First-principles data

amorphous InGaZnO4 with 6.9 OH per nm², band of the Si-H stretch of SiH2 bonded to two O (the lower in wavenumber of 2 such; one mode per cell) at the reacting site after the step O-H* + O-SiH2(NEt2)* → (O)2SiH2* + HNEt2 (earlier: SiH2(NEt2)2 binds at O-H and loses NEt2 as HNEt2), 1.2 nm² cell; r²SCAN+rVV10 (remark: such values missed their lab check in r2SCAN+rVV10; one small patch, and a learned potential made the glass; the product may have lower forms); harmonic vibrational frequency: 2112 1/cm; anharmonic wavenumber ν̃_anh (Morse approximation): 2031 1/cm; harmonic band position after H → D exchange: 1518 1/cm
gallium arsenide, substitutional O on the As site next to substitutional Mg on the Ga site (O_As–Mg_Ga), charge -2, Cs symmetry, local vibrational mode: the 3rd highest of 3; r²SCAN; harmonic frequency: 315 1/cm; ω_harm (64-site cell, 1 k-point): 314 1/cm; harmonic vibrational frequency with ¹⁸O substituted for ¹⁶O at the defect O atom: 314 1/cm; harmonic mode frequency ω (defect Mg as ²⁶Mg instead of ²⁴Mg): 310 1/cm
bare Ru(0001), band of the C-H stretch of CH3 bonded to N (the highest in wavenumber of 4 such; 2 modes per cell) at the reacting site after the step Ti(NMe2)4 → Ti(NMe2)3* + NMe2*, 1.0 nm² cell; rev-vdW-DF2 (remark: such values missed their lab check in r2SCAN+rVV10; the product may have lower forms); intensity-weighted average harmonic wavenumber: 3034 1/cm
clean Ir(111), band of the antisymmetric C-H stretch of CH3 bonded to Ir (2 modes per cell) at the reacting site after the step Pt(MeCp)Me3 → Pt(MeCp)Me2* + Me*, A_cell = 1.0 nm²; rev-vdW-DF2 (remark: such values missed their lab check in r2SCAN+rVV10; other bonds also changed, which the equation doesn't show; the product may have lower forms); intensity-weighted average harmonic wavenumber: 3004 1/cm
rutile germanium dioxide, O vacancy defect next to substitutional N on the O site (v_O–N_O), charge +1, nearly C2v symmetry, local vibrational mode: the only one; RPBE at r²SCAN's lattice (remark: its lab check passed, but had no case like this); harmonic frequency: 932 1/cm
hydroxylated monoclinic HfO2(-111), with 2.3 terminal OH and 2.3 bridging OH per nm², band of the rock of CH3 bonded to Si (mixed with the antisymmetric Si-C stretch of CH3 bonded to Si; the lower in wavenumber of 2 such; 2 modes per cell) at the reacting site after the step O-H* + SiMe3(NMe2) → O-SiMe3* + HNMe2, 1.3 nm² cell; r²SCAN+rVV10 (remark: such values missed their lab check in r2SCAN+rVV10; the product may have lower forms); intensity-weighted average harmonic wavenumber: 748 1/cm; harmonic band position after H → D exchange: 614 1/cm
SiO2(101) (α-cristobalite, 4.9 single silanols/nm²), band of the Si-O stretch of O bonded to Mo and Si (mixed with the Mo-O stretch of O bonded to Mo and Si; rock of CH3 bonded to C; one mode per cell) at the reacting site after the step O-MoCl4* + AlEt3 → O-MoEtCl3* + AlEt2Cl (earlier: MoCl5 binds at O-H and loses Cl as HCl), A_cell = 1.6 nm²; GGA-PBEsol (remark: such values missed their lab check in r2SCAN+rVV10; another conformer than in r2SCAN+rVV10; the product may have lower forms); harmonic vibrational frequency: 938 1/cm
germanium, Li interstitial next to Sn at a substitutional site (Li_i–Sn_Ge), at the measured lattice, charge +1, C2v symmetry, local vibrational mode: the 2nd highest of 3; GGA-PBEsol; ω_harm (64-site cell, 1 k-point): 356 1/cm
m-zirconia, substitutional N on the O site next to substitutional Hf on the Zr site (N_O–Hf_Zr), charge +4, at a 3-fold site of O, C1 symmetry, local vibrational mode: the highest of 2; PBEsol at r²SCAN's lattice (remark: its lab check passed, but had no case like this); harmonic frequency: 1100 1/cm
gallium nitride, F interstitial next to substitutional Zn on the Ga site (F_i–Zn_Ga), charge -1, Cs symmetry, local vibrational mode: the highest of 6, mostly of atoms other than the defect's F; HSE06 at r²SCAN's lattice (remark: may lie within the host's longitudinal optical band); harmonic frequency: 772 1/cm
otherwise H-covered Si(110), band of the bend of SiH bonded to three Si (4 modes per cell) beside the reacting site before the step Si2H6(g) → SiH3* + SiH3* (at two bonded surface atoms (bare Ge and bare Ge)), 1.3 nm² cell; r²SCAN+rVV10; intensity-weighted average harmonic wavenumber: 625 1/cm; harmonic band position after H → D exchange: 468 1/cm
anatase titanium dioxide (I41/amd, No. 141), H interstitial next to substitutional Y on the Ti site (H_i–Y_Ti), charge 0, C1 but nearly Cs symmetry, local vibrational mode: the highest of 2, mainly a stretch of O-H; r²SCAN; harmonic frequency: 3635 1/cm; harmonic wavenumber with deuterium substituted for the hydrogen atom of the defect: 2643 1/cm; harmonic vibrational frequency with ¹⁸O substituted for ¹⁶O at an O site 0.97 Å from the defect H atom: 3624 1/cm